According to r²SCAN, BaSe₃ [P-42₁m] has a no of 2.711 and a nc of 2.654.
According to r²SCAN, SrCaMgAsP [Cmc21] has an index of refraction for a-polarized light of 2.712, a refractive index for light polarized along the b axis of 2.686 and a nc of 2.728.
According to r²SCAN, BaAgAuGeS₄ [C2] has a refractive index for light polarized along the b axis of 2.384, an index of refraction (polarization at polar angle 46° from z, azimuth 0° from x) of 2.483 and an index of refraction (polarization at polar angle 44° from z, azimuth 180° from x) of 2.616.
According to r²SCAN, B4 MgS has a no of 1.931 and a nc of 1.953. As measured, MgS (B1, Fm-3m) has a refractive index of 2.271 (at 589 nm). As measured, MgS (Fm-3m) has a refractive index of 2.271 (at 589 nm, 298 K).
At the r²SCAN and r²SCAN+rVV10 level, Sr₂CdAs₂ [Cmc2₁] shows an index of refraction for a-polarized light of 2.993, a refractive index for light polarized along the b axis of 2.970 and a nc of 2.949.
At the r²SCAN level, Sr₂MgSbAs [Cmc2₁] shows an index of refraction for a-polarized light of 2.843, a refractive index for light polarized along the b axis of 2.792 and a nc of 2.842.
According to r²SCAN, CdGa₄As₄S [R3m] has a no of 3.248 and a nc of 3.148.
According to r²SCAN, InSe₃ [P1] has an index of refraction (polarization at polar angle 63° from z, azimuth 119° from x) of 2.730, an index of refraction (polarization at polar angle 82° from z, azimuth −147° from x) of 2.889 and an index of refraction (polarization at polar angle 28° from z, azimuth −42° from x) of 3.132.
At the r²SCAN level, CdZn4Se5 [R3m] shows a no of 2.541 and a nc of 2.558.
At the r²SCAN level, Be2SeS [I-42d] shows a no of 2.300 and a nc of 2.300.
At the r²SCAN level, CuGaGeS₄ [I-4] shows a no of 2.671 and a nc of 2.614.
According to r²SCAN and r²SCAN+rVV10, ScAlTe₃ [Ama2] has an index of refraction for a-polarized light of 2.963, a refractive index for light polarized along the b axis of 2.380 and a nc of 2.959.
According to r²SCAN, InGa₂F₉ [P321] has a no of 1.486 and a nc of 1.510.
At the r²SCAN level, BaAu2SnSeS3 [P1] shows an index of refraction (polarization at polar angle 51° from z, azimuth −32° from x) of 2.398, an index of refraction (polarization at polar angle 89° from z, azimuth 58° from x) of 2.539 and an index of refraction (polarization at polar angle 39° from z, azimuth 149° from x) of 2.744.
At the r²SCAN level, Mg₂Cd₂Te₃Se [C2] shows an index of refraction (polarization at polar angle 42° from z, azimuth 180° from x) of 2.417, a refractive index for light polarized along the b axis of 2.418 and an index of refraction (polarization at polar angle 48° from z, azimuth 0° from x) of 2.421.
At the r²SCAN level, ZrTiSnO₆ [P4₂nm] shows a no of 2.206 and a nc of 2.344.
According to r²SCAN and r²SCAN+rVV10, Cd₅TeS₄ [I-4m2] has a no of 2.466 and a nc of 2.432.
At the r²SCAN level, Ba₂AlSbSe₅ [Cmc2₁] shows an index of refraction for a-polarized light of 2.844, a refractive index for light polarized along the b axis of 2.585 and a nc of 2.525.
At the r²SCAN level, Tl₃VO₄ [Imm2] shows an index of refraction for a-polarized light of 2.317, a refractive index for light polarized along the b axis of 2.305 and a nc of 2.216.
At the r²SCAN level, InAlSb₂ [I-42d] shows a no of 3.476 and a nc of 3.443.
At the r²SCAN level, Ba3Sr9Al4O16F4 [P422] shows a no of 1.816 and a nc of 1.797.
According to r²SCAN, Ba₂SrBi₂ [Cmc2₁] has an index of refraction for a-polarized light of 2.951, a refractive index for light polarized along the b axis of 2.921 and a nc of 2.941.
According to r²SCAN and r²SCAN+rVV10, BiInSn₂S₅ [Cmc2₁] has an index of refraction for a-polarized light of 3.470, a refractive index for light polarized along the b axis of 3.114 and a nc of 3.296.
At the r²SCAN level, Ag₂CdGeS₄ [Pna2₁] shows an index of refraction for a-polarized light of 2.483, a refractive index for light polarized along the b axis of 2.491 and a nc of 2.534.